Simulation summary

near-interface oxygen vacancy in a-SiO<sub>2</sub>/a-InGaZnO<sub>4</sub>, structural model 2, within a-SiO<sub>2</sub>, 2.9 Å beyond interface 1, first shell of 2 Si | HSE (remark: one site in one model; a metastable level; the defect moves or rebonds away from this site; includes a wider rearrangement of the stack; not converged with the cell's size; this method missed its lab check) | thermodynamic transition level ε(+2/+1) relative to the valence band maximum of amorphous InGaZnO<sub>4</sub> 2.30 eV | CTL (+2/+1) depth below the a-InGaZnO<sub>4</sub> CBM 0.32 eV | thermodynamic transition level ε(+2/+1) relative to the valence band maximum of amorphous SiO<sub>2</sub> 3.62 eV | CTL (+2/+1) depth below the a-SiO<sub>2</sub> CBM 3.86 eV